{"formula": "pirquitasite (Ag₂ZnSnS₄)", "sg": "I4̄", "case": "Mn_Sn center", "xc": "r2SCAN with HSE06 band edges", "remark": "further charges may be stable", "0–0 transition energy for hole capture starting from charge state -1 [eV]": 0.93, "E_rel (h⁺ capture at q = -1) [eV]": 0.12, "luminescence peak if a centre of charge -1 captures a hole radiatively [eV]": 0.81, "300 K emission peak width (FWHM) for capture of a VBM hole by the -1 charge state [eV]": 0.19}
{"formula": "Ba2ScO4", "sg": "I4/mmm", "case": "(001) surface, ending in O over Ba", "xc": "r2SCAN meta-GGA", "outward shift δz of outer O atoms with respect to mid-slab [angstrom]": -0.02}
{"formula": "monoclinic HfO₂", "sg": "P2₁/c", "case": "nearest-neighbor Ca_Hf–V_O pair", "xc": "PBE0", "association energy for Ca_Hf′′ + V_O•• ⇌ (Ca_Hf–V_O)× (isolated defects minus complex) [eV]": 1.70, "association energy for Ca_Hf′′ + V_O• ⇌ (Ca_Hf–V_O)′ (isolated defects minus complex) [eV]": 1.03, "association energy for Ca_Hf′′ + V_O× ⇌ (Ca_Hf–V_O)′′ (isolated defects minus complex) [eV]": 0.11}
{"formula": "Eu(NO₃)(OH)₂", "sg": "P2₁", "xc": "r2SCAN+rVV10", "enthalpy of formation [eV atom⁻¹]": -1.49}
{"formula": "LuV0.75Cr0.25O3", "sg": "Pnma", "case": "random alloy", "xc": "r2SCAN+U", "average nearest-neighbor distance d(V–O) [angstrom]": 2.01, "average nearest-neighbor distance d(Cr–O) [angstrom]": 2.00}
{"formula": "Zn3WN4", "sg": "Pmn21", "case": "N on Zn's site, site 4b at 0.25 0.33 0.5", "xc": "r2SCAN with HSE06 band edges", "(+3/+1) charge transition level above the VBM [eV]": 0.76, "(+3/+1) charge transition level below the CBM [eV]": 3.08, "(+1/0) charge transition level above the VBM [eV]": 1.31, "(+1/0) charge transition level below the CBM [eV]": 2.53, "(0/−1) charge transition level above the VBM [eV]": 1.58, "(0/−1) charge transition level below the CBM [eV]": 2.26}
{"formula": "Co₂Si", "sg": "Pnma", "case": "Al in dilute solid solution", "xc": "r2SCAN meta-GGA", "remark": "it replaces Si", "E_sol at the solubility limit [eV]": 0.72, "volume difference relative to the pure host [Å³ per solute atom]": 2.2}
{"formula": "GeSi₃O₈", "sg": "P3₂21", "case": "P_Si center, on the 3a site at (0.73, 0, 2/3)", "xc": "r2SCAN with HSE06 band edges", "0–0 transition energy for hole capture starting from charge state -1 [eV]": 4.86, "E_rel (h⁺ capture at q = -1) [eV]": 2.07, "luminescence peak if a centre of charge -1 captures a hole radiatively [eV]": 2.78, "300 K emission peak width (FWHM) for capture of a VBM hole by the -1 charge state [eV]": 0.90}
{"formula": "Y₃SiTe₂", "sg": "Immm", "case": "(001) face, Te-terminated, with Y beneath", "xc": "r2SCAN+rVV10", "specific surface energy [J m-2]": 0.76}
{"formula": "Sr2SnO4", "sg": "Cmce", "case": "neutral Sr vacancy, Sr-rich", "xc": "r2SCAN meta-GGA", "unrelaxed defect formation energy [eV]": 10.32, "change in total magnetic moment [μB]": 2}
{"formula": "PrY₃S₆", "sg": "P2₁/m", "case": "(100) face, S-terminated, with Y and S beneath, from the bulk band edges", "xc": "r2SCAN meta-GGA", "remark": "4f levels left out", "ionization potential [eV]": 5.41}
{"formula": "CaCoSn", "sg": "P4/nmm", "xc": "r2SCAN+rVV10", "absolute local spin moment on Co including SOC [μB]": 1.67}